First-principles data

* tetragonal LiYO₂: r2SCAN total magnetic moment per atom 0.00 μB/atom
* orthorhombic sodium cadmium antimonide NaCdSb (space group Pnma): r2SCAN+rVV10 total magnetic moment per atom 0.00 μB/atom
* elpasolite Cs₂AgBiCl₆: r2SCAN total magnetic moment per atom 0.00 μB/atom
* trigonal lithium zinc molybdenum nitride Li₂Zn₂Mo₃N₆ (space group P3m1): PBEsol total magnetic moment per atom 0.00 μB/atom
* orthorhombic barium titanium oxide Ba₂TiO₄ (space group Cmcm): r2SCAN+rVV10 total magnetic moment per atom 0.00 μB/atom
* LiCuS (space group P63/mmc): r2SCAN+rVV10 total magnetic moment per atom 0.00 μB/atom
* tetragonal scandium mercury hydride ScHgH (space group P4/nmm): PBEsol total magnetic moment per atom 0.00 μB/atom
* cubic As₄O₆ (space group I4̄3m): r2SCAN+rVV10 total magnetic moment per atom 0.00 μB/atom
* BiTaO4 (space group Cmc21): r2SCAN+D3 total magnetic moment per atom 0.00 μB/atom
* rhombohedral ordered PbTe₀.₅Se₀.₅ (space group R3̄m): r2SCAN+rVV10 total magnetic moment per atom 0.00 μB/atom
* Nb2SeSI2 (space group Imm2): r2SCAN+rVV10 total magnetic moment per atom 0.00 μB/atom
* orthorhombic SiS2 (space group Ibam): r2SCAN+D3 total magnetic moment per atom 0.00 μB/atom